{"formula": "Bi3AsSe3(010) slab", "sg": "P21/m", "case": "t_film = 10.5 Å", "xc": "optB86b-vdW", "ionization potential [eV]": 4.9}
{"formula": "PtSSe", "sg": "C2/m", "case": "sheet, 3 layers", "xc": "r2SCAN meta-GGA", "ionization potential [eV]": 5.6}